Calculated properties

* B2 LuPd: PBE enthalpy of formation -0.91 eV per atom